Computed values

We ran HSE06 on the Hf-vacancy pair (Hf_La–V_O) in hexagonal lanthana (space group P-3m1, No. 164) (charge -3, spin 1, on the O site with 4 La at a mean 2.39 Å, about Cs symmetry, nucleus: O with 4 La at 2.35 to 2.48 Å, 5.91 Å from the atom with the most spin) (remark: the ground state is unsure) and found that its ¹⁷O HFC principal value Aii (lowest in magnitude) is -3.04 MHz, its ¹⁷O HFC principal value Aii (second largest in magnitude) is -3.07 MHz, its ¹⁷O HFC principal value Aii (greatest in magnitude) is -3.97 MHz and its core-polarization contribution to the ¹⁷O isotropic hyperfine coupling constant is 0.16 MHz.
When the Al-Sn pair (Al_Si–Sn_Si) in low quartz (silicon dioxide) (charge +1, spin 1, about C1 symmetry, nucleus: O with 1 Si at 1.60 Å and 1 Al at 1.67 Å, 2.74 Å from the atom with the most spin) is calculated with HSE06 (remark: HSE06, which gave the structure, may spread the hole too far), the ¹⁷O HFC principal value Aii (lowest in magnitude) is 0.00 MHz, the ¹⁷O HFC principal value Aii (second largest in magnitude) is 5.54 MHz, the ¹⁷O HFC principal value Aii (greatest in magnitude) is -14.0 MHz and the core-polarization contribution to the ¹⁷O isotropic hyperfine coupling constant is 6.96 MHz.
When B on Si's site next to F on O's site in Si2N2O (space group Cmc21) (charge -1, spin 1/2, about C1 symmetry, nucleus: O with 2 Si at 1.61 to 1.63 Å, 4.08 Å from the atom with the most spin) is calculated with HSE06 (remark: this charge is never the stable one), the ¹⁷O HFC principal value Aii (lowest in magnitude) is -11.2 MHz, the ¹⁷O HFC principal value Aii (second largest in magnitude) is -11.3 MHz, the ¹⁷O HFC principal value Aii (greatest in magnitude) is -13.2 MHz and the core-polarization contribution to the ¹⁷O isotropic hyperfine coupling constant is 0.20 MHz.
We ran HSE06 on the C-Mg pair (C_O–Mg_Hf) in baddeleyite-type hafnia (charge 0, spin 1, on the O site with 3 Hf at a mean 2.08 Å, about C1 symmetry, nucleus: O with 3 Hf at 2.02 to 2.11 Å, 2.73 Å from the atom with the most spin) (remark: the ground state is unsure) and found that its ¹⁷O HFC principal value Aii (lowest in magnitude) is -5.42 MHz, its ¹⁷O HFC principal value Aii (second largest in magnitude) is -5.53 MHz, its ¹⁷O HFC principal value Aii (greatest in magnitude) is -14.8 MHz and its core-polarization contribution to the ¹⁷O isotropic hyperfine coupling constant is 2.31 MHz.
We ran HSE06 on Al at the Si position in zircon-type ZrSiO4 (charge +1, spin 1, about C2 symmetry, nucleus: O with 1 Si at 1.63 Å and 2 Zr at 2.13 to 2.32 Å, 2.79 Å from the atom with the most spin, mean of 2 alike) (remark: a lower, rearranged state exists) and found that its ¹⁷O HFC principal value Aii (lowest in magnitude) is 0.28 MHz, its ¹⁷O HFC principal value Aii (second largest in magnitude) is 0.50 MHz, its ¹⁷O HFC principal value Aii (greatest in magnitude) is -9.61 MHz and its core-polarization contribution to the ¹⁷O isotropic hyperfine coupling constant is 2.70 MHz.
When La on Hf's site next to Y on Zr's site in HfZrO4 (space group Pc) (polar orthorhombic phase, Hf and Zr in alternate (001) planes, charge -1, spin 1/2, about C1 symmetry, nucleus: O with 2 Hf at 2.13 to 2.20 Å, 1 Zr at 2.27 Å and 1 O at 2.28 Å, with the most spin) is calculated with HSE06 (remark: this charge is never the stable one; the defect's images may have set the spin's place), the ¹⁷O HFC principal value Aii (lowest in magnitude) is 28.7 MHz, the ¹⁷O HFC principal value Aii (second largest in magnitude) is 30.2 MHz, the ¹⁷O HFC principal value Aii (greatest in magnitude) is -233 MHz and the core-polarization contribution to the ¹⁷O isotropic hyperfine coupling constant is 75.4 MHz.
We ran HSE06 on Pd on Ga's site in β-Ga2O3 (space group C2/m) (charge 0, spin 1/2, on the Ga site with 6 O at a mean 2.00 Å, about C1 symmetry, nucleus: O with 3 Ga at 1.85 to 2.02 Å and 1 Pd at 2.23 Å, 2.23 Å from the atom with the most spin) and found that its ¹⁷O HFC principal value Aii (lowest in magnitude) is -53.4 MHz, its ¹⁷O HFC principal value Aii (second largest in magnitude) is -53.5 MHz, its ¹⁷O HFC principal value Aii (greatest in magnitude) is -114 MHz and its core-polarization contribution to the ¹⁷O isotropic hyperfine coupling constant is 16.3 MHz.
We ran HSE06 on Ni at the Ti position in tetragonal STO (charge -1, spin 1/2, about C1 symmetry, nucleus: O with 1 Ni at 1.90 Å, 1 Ti at 1.99 Å and 4 Sr at 2.65 to 2.77 Å, 1.9 Å from the atom with the most spin) (remark: some of the distortion may be the host's own) and found that its ¹⁷O HFC principal value Aii (lowest in magnitude) is -1.09 MHz, its ¹⁷O HFC principal value Aii (second largest in magnitude) is -12.8 MHz, its ¹⁷O HFC principal value Aii (greatest in magnitude) is -13.1 MHz and its core-polarization contribution to the ¹⁷O isotropic hyperfine coupling constant is -4.72 MHz.
When Te at the O position in bixbyite indium(III) oxide (charge +1, spin 1/2, about C1 symmetry, nucleus: O with 4 In at 2.17 to 2.26 Å, 3.51 Å from the atom with the most spin) is calculated with HSE06 (remark: this charge is never the stable one), the ¹⁷O HFC principal value Aii (lowest in magnitude) is -26.4 MHz, the ¹⁷O HFC principal value Aii (second largest in magnitude) is -27.0 MHz, the ¹⁷O HFC principal value Aii (greatest in magnitude) is -43.8 MHz and the core-polarization contribution to the ¹⁷O isotropic hyperfine coupling constant is 4.03 MHz.
When the F-Si pair (F_O–Si_Ge) in alpha-quartz germania (space group P3121, No. 152) (charge 0, spin 1/2, about C1 symmetry, nucleus: O with 2 Ge at 1.74 to 1.75 Å, 3.37 Å from the atom with the most spin) is calculated with HSE06 (remark: this charge is never the stable one), the ¹⁷O HFC principal value Aii (lowest in magnitude) is -7.79 MHz, the ¹⁷O HFC principal value Aii (second largest in magnitude) is -7.81 MHz, the ¹⁷O HFC principal value Aii (greatest in magnitude) is -9.81 MHz and the core-polarization contribution to the ¹⁷O isotropic hyperfine coupling constant is 0.19 MHz.
When the Hf-Hf pair (Hf_Y–Hf_Y) in cubic yttria (space group Ia-3, No. 206) (charge -1, spin 1/2, on the Y site with 6 O at a mean 2.28 Å and the Y site with 6 O at a mean 2.28 Å, about C1 symmetry, nucleus: O with 4 Y at 2.23 to 2.27 Å, 4.42 Å from the atom with the most spin) is calculated with HSE06, the ¹⁷O HFC principal value Aii (lowest in magnitude) is -10.2 MHz, the ¹⁷O HFC principal value Aii (second largest in magnitude) is -10.5 MHz, the ¹⁷O HFC principal value Aii (greatest in magnitude) is -20.0 MHz and the core-polarization contribution to the ¹⁷O isotropic hyperfine coupling constant is 2.00 MHz.
When the Nb-vacancy pair (Nb_Zr–V_O) in monoclinic zirconium dioxide (space group P21/c, No. 14) (charge +2, spin 1/2, on the O site with 3 Zr at a mean 2.09 Å, about C1 symmetry, nucleus: O with 1 Nb at 1.93 Å and 2 Zr at 2.18 to 2.24 Å, 1.93 Å from the atom with the most spin) is calculated with HSE06, the ¹⁷O HFC principal value Aii (lowest in magnitude) is -3.02 MHz, the ¹⁷O HFC principal value Aii (second largest in magnitude) is 3.99 MHz, the ¹⁷O HFC principal value Aii (greatest in magnitude) is 8.79 MHz and the core-polarization contribution to the ¹⁷O isotropic hyperfine coupling constant is -1.00 MHz.